DFT results

Ag2TeCl6 (R-3) by LC-ωPBE => theoretical smallest direct gap 8.138 eV
trigonal AlSiO3 (#162), (0001) in-plane biaxial strain of +1% by r2SCAN0 => theoretical smallest direct gap 8.254 eV